LiCu₂PS₄ (Pmn2₁) by r²SCANh -> theoretical least direct gap 2.69 eV, density 3.40 g/cm³, energy above competing phases -7 meV/atom
cadmium palladium fluoride CdPd₂F₆ (I4₁/amd) by r²SCAN -> magnetic moment 0.00 μB/atom
gadolinium iridium platinum silicide Gd₂Ir₃PtSi₄ (P4̄m2) by r²SCAN -> largest atomic moment 7.11 μB, magnetisation 0.00 T, size of the spin polarisation at Fermi level 0.0 %, lead of parallel spins over the best other order -18 meV per magnetic atom
intermetallic MnCo₂ (I4/mmm), double counting: fixed, kelvin: 600 by PBEsol+DMFT at 600 K with a fixed double counting -> magnetic ions' share of the states at the poorer edge of the gap by DMFT, taken as 0 if there is no gap or a wide band sets it 0.0 %